r²SCAN ΔSCF on r²SCAN+rVV10 geometries gives a C atom (bonded to 3 H and C; one of 2 alike) of intact adsorbed iPrOH on (111) surface of iridium with 25% of its fcc hollows occupied by oxygen in a 2×2 superstructure (areal coverage of 0.98 per square nanometer) (remark: not checked against measurements) an initial-state part of the C 1s shift (relative to C bonded to 3 H and C in gaseous iPrOH, a mean over 2 such atoms, after adding the adsorbate-free surface's work function) of 1.28 eV.

r²SCAN ΔSCF on r²SCAN+rVV10 geometries gives a C atom (bonded to H and 2 C, and to 3 Mo of the surface) of intact adsorbed Pt(MeCp)Me3 on bare Mo(110) (coverage 0.89 per nm²) (remark: not checked against measurements; partly dissociated, with a bond stretched by over 18%) an initial-state part of the C 1s shift (relative to C bonded to H, 2 C and Pt in gaseous Pt(MeCp)Me3, 1.41, 1.43 and 2.33 Å from its heavy neighbours, after adding the adsorbate-free surface's work function) of 1.36 eV.

r²SCAN ΔSCF on r²SCAN+rVV10 geometries gives a C atom (in C12H10Co2O6; bonded to O and Co; one of 5 alike) of reacted dicobalt hexacarbonyl tert-butylacetylene (rearranged) on hydroxylated monoclinic ZrO2(-111), with 4.5 bridging OH per nm² (coverage 0.75 per nm²) (remark: not checked against measurements; other products may be lower) an initial-state part of the C 1s shift (relative to C bonded to O and Co in gaseous CCTBA, a mean over 6 such atoms) of 0.33 eV.

r²SCAN ΔSCF on r²SCAN+rVV10 geometries predicts that a C atom (in C3H7O; bonded to 3 H and C; one of 2 alike) of the adsorbed product of the step Ti(OiPr)4 → Ti(OiPr)3* + OiPr* on clean (100)-oriented TiN surface (areal coverage of 0.86 per square nanometer) (remark: not checked against measurements; not fully relaxed in its magnetic state; the product may have lower forms) has an initial-state part of the C 1s shift (relative to C bonded to 3 H and C in gaseous Ti(OiPr)4, after adding the adsorbate-free surface's work function) of 0.37 eV.

r²SCAN ΔSCF on r²SCAN+rVV10 geometries gives a C atom (in C6H18N3Ti; bonded to 3 H and N; C-N 1.44 Å) of the adsorbed product of the step Ti(NMe2)4 → Ti(NMe2)3* + NMe2* on bare Ru(0001) (coverage 0.99 per nm²) (remark: not checked against measurements; the product may have lower forms) an initial-state part of the C 1s shift (relative to C bonded to 3 H and N in gaseous Ti(NMe2)4, a mean over 8 such atoms, after adding the adsorbate-free surface's work function) of 1.55 eV.

PBEsol ΔSCF on HSE06 geometries predicts that a C atom (bonded to 1 C at 1.46 Å and 3 Si at 1.89 to 1.91 Å; bonded to the added C; 0.3 Å into the 4H-SiC from the interface) at interstitial C (charge -1; spin moment 1 μB; 1.1 Å into the amorphous SiO2 from the interface) in a stack of SiO2 on 4H-SiC(1-100) (remark: atoms' shifts narrowly missed their lab check; one small model of the interface; includes a wider rearrangement of the stack; atoms move off their sites) has an initial-state contribution to the C 1s core-level shift relative to the mean line position inside defect-free 4H-SiC of 0.04 eV and a final-state (FS) part of the carbon 1s photoemission line shift from the interior average of the 4H-SiC in the absence of the defect of 0.36 eV.

r²SCAN ΔSCF on r²SCAN+rVV10 geometries gives a C atom (in C5H7O2; bonded to O and 2 C; one of 2 alike) of reacted acetylacetone (enol) (split into C5H7O2 (on Si) and H (on N)) on bare β-Si3N4(10-10) (coverage 0.76 per nm²) (remark: not checked against measurements; other products may be lower) an initial-state part of the C 1s shift (relative to C bonded to O and 2 C in gaseous Hacac, C-O 1.25 Å, C-C 1.43 to 1.50 Å) of 2.69 eV.

r²SCAN ΔSCF on r²SCAN+rVV10 geometries gives a C atom (in C8H23OSb2Si2; bonded to 3 H and Si; one of 6 alike) of the adsorbed product of the step O-Sb(OEt)2* + Sb(SiMe3)3 → O-Sb(OEt)(Sb(SiMe3)2)* + SiMe3(OEt) (earlier: Sb(OEt)3 binds at O-H and loses OEt as EtOH) on hydroxylated α-cristobalite SiO2(101) (single silanols, 4.9 OH/nm²) (areal coverage of 0.61 per square nanometer) (remark: not checked against measurements; the product may have lower forms) an initial-state part of the C 1s shift (relative to C bonded to 3 H and Si in gaseous Sb(SiMe3)3) of 0.74 eV.

r²SCAN ΔSCF on r²SCAN+rVV10 geometries predicts that a C atom (bonded to 2 H and 2 C; one of 2 alike) of intact adsorbed (1,3-cyclohexadiene)(methylcyclopentadienyl)iridium on bare Cu(111) (coverage 0.67 per nm²) (remark: not checked against measurements; partly dissociated, with a bond stretched by over 18%) has an initial-state part of the C 1s shift (relative to C bonded to 2 H and 2 C in gaseous Ir(MeCp)(chd), after adding the adsorbate-free surface's work function) of 1.72 eV.

r²SCAN ΔSCF on r²SCAN+rVV10 geometries predicts that a C atom (bonded to H and 2 O) of intact adsorbed HCOOH on fluorinated anatase TiO2 (101) with 5.2 terminal F per nm² plus 5.2 bridging F per nm² (areal coverage of 0.86 per square nanometer) (remark: not checked against measurements) has a ΔEB^IS(C 1s) with respect to C bound to H and 2 O in gaseous HCOOH of 2.31 eV.

r²SCAN ΔSCF on r²SCAN+rVV10 geometries gives a C atom (bonded to 3 H and C; one of 4 alike) of intact adsorbed Hf(NEtMe)4 on clean, distorted cubic TaN(100) surface (areal coverage of 0.65 per square nanometer) (remark: not checked against measurements; the thin slab distorts; the surface is metastable, as it has a lower form; the slab is probably too thin, so it may be 0.4 eV off) an initial-state part of the C 1s shift (relative to C bonded to 3 H and C in gaseous Hf(NEtMe)4, after adding the adsorbate-free surface's work function) of 1.04 eV.

r²SCAN ΔSCF on r²SCAN+rVV10 geometries gives a C atom (in C14H17Ru; bonded to 2 H and 2 C; one of 2 alike) of reacted Ru(EtCp)2 (split into C14H17Ru (on Ta) and H (on Ta)) on pristine tantalum (110) substrate (areal coverage of 0.81 per square nanometer) (remark: not checked against measurements; other products may be lower) an initial-state part of the C 1s shift (relative to C bonded to 2 H and 2 C in gaseous Ru(EtCp)2, after adding the adsorbate-free surface's work function) of 1.51 eV.

r²SCAN ΔSCF on r²SCAN+rVV10 geometries predicts that a C atom (bonded to 3 H and Si; one of 3 alike) of intact adsorbed SiMe3(OH) on bare NiSi(010), in the setting Pnma, whose b is the shortest axis (coverage 0.89 per nm²) (remark: not checked against measurements; the thin slab distorts; the surface is metastable, as it has a lower form) has an initial-state part of the C 1s shift (relative to C bonded to 3 H and Si in gaseous SiMe3(OH), after adding the adsorbate-free surface's work function) of 1.44 eV.

r²SCAN ΔSCF on r²SCAN+rVV10 geometries gives a C atom (bonded to H, C and N; one of 2 alike) of intact adsorbed imidazole on 2×1-reconstructed Si(100) slab with both atoms of every dimer singly Cl-terminated (areal coverage of 0.85 per square nanometer) (remark: not checked against measurements; a bond of the surface opens) an initial-state part of the C 1s shift (relative to C bonded to H, C and N in gaseous imidazole, a mean over 2 such atoms) of 2.60 eV.

r²SCAN ΔSCF on r²SCAN+rVV10 geometries predicts that a C atom (bonded to 3 H and C; one of 6 alike) of intact adsorbed Ti(OiPr)4 on bare C54-TiSi2(001) (coverage 0.64 per nm²) (remark: not checked against measurements; the thin slab distorts; the surface is metastable, as it has a lower form) has an initial-state part of the C 1s shift (relative to C bonded to 3 H and C in gaseous Ti(OiPr)4, after adding the adsorbate-free surface's work function) of 0.38 eV.

r²SCAN ΔSCF on r²SCAN+rVV10 geometries predicts that a C atom (in C2F3O2; bonded to 3 F and C) of the adsorbed product of the step OH* + CF3COOH → O2CCF3* + H2O on hydroxyl-terminated bixbyite Y2O3(111) with 3.1 bridging OH groups per square nanometer (areal coverage of 0.52 per square nanometer) (remark: not checked against measurements; the product may have lower forms) has a C 1s chemical shift in the initial-state approximation, referenced to carbon bonded to 3 F and one C in the free CF3COOH molecule of -0.55 eV.

r²SCAN ΔSCF on r²SCAN+rVV10 geometries predicts that a C atom (bonded to 2 H, N and C) of intact adsorbed BuNH2 on pristine cobalt (0001) substrate (areal coverage of 1.19 per square nanometer) (remark: not checked against measurements) has an initial-state part of the C 1s shift (relative to C bonded to 2 H, N and C in gaseous BuNH2, after adding the adsorbate-free surface's work function) of 1.81 eV.

r²SCAN ΔSCF on r²SCAN+rVV10 geometries predicts that a C atom (in C2H5Al; bonded to 2 H, C and Al) of the adsorbed product of the step O-H* + O-AlEt2* → (O)2AlEt* + C2H6 (earlier: AlEt3 monomer binds at O-H and loses Et as C2H6) on hexagonal La2O3(0001) hydroxylated to 10.0 OH groups/nm² (areal coverage of 0.83 per square nanometer) (remark: not checked against measurements; one of several forms of this termination; the surface is metastable, as it has a lower form; the product may have lower forms) has an initial-state effect on the C 1s BE shift, referenced to C with 2 H, C and Al neighbours in gas-phase triethylaluminium of -1.29 eV.